Compound; System; Method; Remark; Result
amorphous In-Ga-Zn oxide (In:Ga:Zn = 3:1:2); "O atom (bonded to 3 In; to 3 In and 1 Zn without the defect; 2.82 Å from the defect) at interstitial H (charge -1; as H on metal; nearest metals In at 1.8 Å, In at 2.1 Å, Zn at 2.6 Å, Ga at 3.1 Å and In at 3.2 Å)"; LAK on r²SCAN geometries; "such values missed their lab check; a learned potential made the glass; usually not the lowest form at this charge"; ¹⁷O quadrupolar coupling constant C_Q 4.45 MHz
amorphous In2O3; O atom (bonded to 4 In at 2.07 to 2.33 Å), defect-free, quenched sample 4; HSE06 on r²SCAN geometries; "such values missed their lab check; a learned potential made the glass"; ¹⁷O quadrupolar coupling constant C_Q 1.57 MHz
an extra F atom in amorphous Ta2N; in one cell, at the highest saddle of the easiest endless path, with nearby atoms Ta 2.03, Ta 2.08, Ta 2.27, N 2.31 Å away, without zero-point energy; RPBE on rescaled r²SCAN geometries; "not checked against measurements; a cell of the glass isn't fully settled; for H in metallic glasses such barriers are mostly above the measured ones; a learned potential made the glass"; permeability activation energy E_Φ per atom referenced to F2(g) -0.55 eV
gaseous BFCl2; name: dichlorofluoroborane; CCSD(T)//ωB97X-D3(BJ); -; "ionisation energy (vertical) 12.26 eV; IP_ad 11.85 eV"